Computed values

GGA-PBE predicts that ordered In0.5Al0.5N in Pmn21 has a crystal density of 5.391 g/cm^3, an average nearest-neighbour interatomic distance of 1.962 Å, an a-axis lattice constant of 3.323 Å, a lattice parameter b of 5.899 Å, a cell length c of 5.337 Å and an average distance d_avg from In to the 4 nearest atoms of 2.161 Å.
SevenNet-0 (machine-learned potential) gives Sc2AlGaN4 in P4/mmm (1 + 1 superlattice) a formation energy from the elements of -1.24 eV atom⁻¹.
r2SCAN+SOC gives hexagonal close-packed zirconium a density of states N(E) averaged over approximately EF ± 0.4 eV of 0.962 states/eV per atom.
AM05 gives Ca3Pb in Pm-3m (remark: doubtful) a density of states N(E) averaged over approximately EF ± 0.4 eV of 0.384 states/eV per atom.
LDA gives Sb2FeGaO6 in R3 (remark: not the ground state; doubtful) a harmonic mean of the directional hole effective masses of 1.868 m0.
LDA predicts that a two-dimensional structure of Al2PbGeI2 (two layers, parallel, I over I) has a density of states N(E) averaged over approximately EF ± 0.2 eV of 0.341 states/eV per atom.
LDA gives a two-dimensional structure of Ta2SiS2 (two layers, parallel, S over Si) a density of states N(E) averaged over approximately EF ± 0.2 eV of 0.364 states/eV per atom.
PBE+D3(BJ) gives a two-dimensional structure of gallium monosulfide (GaS) a calculated electronic band gap of 2.55 eV.
LDA gives HfVSiGe in Pmm2 a volume per atom of 15.4 Å^3/atom.
GGA-PBE gives 2H-CuGaO2 in P63/mmc a formation energy from the elements of -1.32 eV atom⁻¹.
rev-vdW-DF2 gives a two-dimensional structure of indium(II) selenide (InSe) (two layers, turned 180°, Se over In) a calculated electronic band gap of 0.93 eV.
PBE+D3(BJ) gives a two-dimensional structure of molybdenum(IV) sulfide (MoS2) (two layers, parallel, S over S) a calculated electronic band gap of 1.55 eV.
PET-OMat-S (machine-learned potential) predicts that MgVP2 in P63/mmc has a formation energy from the elements of -0.51 eV atom⁻¹.
GGA-PBE gives bismuth antimonide (BiSb) in P2/m (1 + 1 superlattice) a crystal density of 7.934 g/cm^3, an average nearest-neighbour interatomic distance of 2.975 Å, an a-axis lattice constant of 4.694 Å, a lattice parameter b of 4.498 Å, a cell length c of 6.578 Å and an interaxial angle β in the conventional cell of 94.64 °. Measurements on BiSb (R-3m) find a density of 8.392 g/cm³ (284.15 K, specific gravity of Bi-Sb alloy).
GGA-PBEsol gives Y2Ir2MgAl in Pmma (2 + 2 superlattice) a crystal density of 9.154 g/cm^3, an average nearest-neighbour interatomic distance of 2.763 Å, an a-axis lattice constant of 5.695 Å, a lattice parameter b of 5.390 Å, a cell length c of 14.51 Å and an average distance d_avg from Al to the 6 nearest atoms of 2.655 Å.
MACE-MPA-0 (machine-learned potential) gives CuGeO2 in P3m1 a formation energy from the elements of -0.81 eV atom⁻¹.